Sc2GeTe4 in C2/m; the RPA on a reaction (on r2SCAN's orbitals, with some energies from r2SCAN+rVV10) (remark: with the correction of another form of a product); ΔE_RPA for decomposition releasing Te(s) -0.40 eV per Te atom